Compound, Symmetry, Case, Functional, Result
Ti7VC4, R3m, "Zr substituting for Ti (site 2 of 3), 7.14% Zr", HSE12s, density of states within about 0.4 eV of the Fermi level 0.417 states/eV per atom
orthorhombic MgSiO3 perovskite, -, "As on the O site (AsO) (4-fold site), substituted fraction x = 1/24", MN15-L, net spin moment of the cell 1 μB; largest spin moment on one atom 0.423 μB
Pt3NiSe8, No. 166, "Co on the Pt site (CoPt), substituted fraction x = 1/12", HSE06 hybrid DFT, density of states within about 0.4 eV of the Fermi level 0.112 states/eV per atom
SrCrNiP2, No. 119, "neutral Cr vacancy (VCr), supercell size: 25 atoms", r2SCAN meta-GGA, density of states within about 0.4 eV of the Fermi level 0.347 states/eV per atom; spin polarisation near the Fermi level 31.30 %; net spin moment of the cell 4.019 μB; largest spin moment on one atom 1.739 μB
Ca2MnPd3As4, No. 115, "neutral Mn antisite on the Pd site (MnPd) (4-fold site), supercell size: 30 atoms", DFT (PBEsol), density of states within about 0.4 eV of the Fermi level 0.510 states/eV per atom; spin polarisation near the Fermi level -9.11 %; net spin moment of the cell 13.65 μB; largest spin moment on one atom 3.381 μB
AgSn2Sb, No. 166, "Ge on the Sn site (GeSn), substituted fraction x = 1/14", r2SCAN meta-GGA, density of states within about 0.4 eV of the Fermi level 0.423 states/eV per atom
Zr2Pt3S5Se5, P3m1, "neutral Zr vacancy (next to 6 S), 45-atom cell", r²SCAN+D3(BJ), mean outward shift of the defect site's first shell of neighbours 0.093 Å; largest shift of a host atom 0.565 Å
AgCd2GaS4, No. 121, "(100)-oriented surface, film thickness 8.6 Å", DFT (PBEsol), surface energy 0.68 J/m2